Task: estimate the r2SCAN result for ZnIrNb (P-62m, hexagonal).
Answer: volume 15 Å³/atom

Task: estimate the r2SCAN result for Rb5DyO4 (Pmmn).
Answer: volume 25 Å³/atom

Q: What does r2SCAN give for Ni25Si9C (P3) (no spin)?
A: The volume is 11 Å³/atom.

Task: estimate the r2SCAN+rVV10 result for SnSi2O6 (C2/c).
Answer: volume 12 Å³/atom